Computed values

r2SCAN ΔSCF on r2SCAN+rVV10 geometries predicts that an O atom (in C8H21HfN2O; bonded to H and Hf; accepting an H bond from O) of the adsorbed product of the step O-Hf(NEt2)3* + H2O → O-Hf(NEt2)2(OH)* + HNEt2 (earlier: Hf(NEt2)4 binds at O-H and loses NEt2 as HNEt2) on low-cristobalite SiO₂ (101) facet terminated by single silanols at 4.9/nm² (coverage 0.61 per nm²) (remark: its lab check passed, but had no case like this; the product may have lower forms) has an O 1s core-level binding energy (CLBE, from the surface's pre-adsorption vacuum level, aligned to one measured peak) of 537.05 eV, an oxygen 1s core-electron binding energy shift (ΔCEBE) from the same level in the substrate of -0.92 eV, an initial-state contribution to the O 1s core-level shift relative to the substrate peak of -0.73 eV and a final-state contribution to the O 1s core-level shift relative to the substrate peak of -0.19 eV.
HSE06 ΔSCF on r2SCAN+rVV10 geometries gives a surface O atom (bonded to 3 Hf, and to Hf of the adsorbate; 1.1 Å below the adsorbate-free surface's top heavy atom) beside the adsorbed product of the step O-HfI3* + H2O → O-HfI2(OH)* + HI (earlier: HfI4 binds at O-H and loses I as HI) on hydroxylated m-HfO₂(-111) slab with 2.3 singly coordinated and 2.3 bridge-bonded OH groups per nm² of surface (coverage 0.76 per nm²) (remark: its lab check passed, but had no case like this; the product may have lower forms) an O 1s core-level binding energy (CLBE, from the surface's pre-adsorption vacuum level, aligned to one measured peak) of 535.52 eV and an oxygen 1s core-electron binding energy shift (ΔCEBE) from the same level in the substrate of 0.33 eV.